First-principles data

compound  symmetry  theory  remark  result
triclinic Al1 As2 Ga1 O8  P-1, no. 2  r2SCAN+rVV10  -  energy separation to the next conduction band at the CBM 3.42 eV; smallest separation ΔE$_{min}$ to the next band for near-edge hole states 0.55 eV; m$_{h}$* along the lightest direction 1.22 mₑ; m$_{h}$* along the heaviest direction 1.98 mₑ; absolute VBM offset between spin channels 0.00 eV; VB1–VB2 splitting at the VBM 0.63 eV
rhombohedral C2 Ti1 Zr1  R-3m, no. 166  r2SCAN  -  mass per unit volume 5.83 g/cm^3; E$_{hull}$ (compound itself excluded from the hull) 65 meV atom⁻¹; energy of cohesion 7.32 eV per atom; Fermi-level density of states 0.13 per eV per atom
orthorhombic Co1 Fe1 Ta1  Imma, no. 74  r2SCAN  the magnetic order is undecided  magnetic moment 1.05 μB per atom
triclinic Bi1 K8 O32 Sr8 V7  P1, no. 1  r2SCAN  -  energy to create one oxygen vacancy on a crystal facet -0.02 eV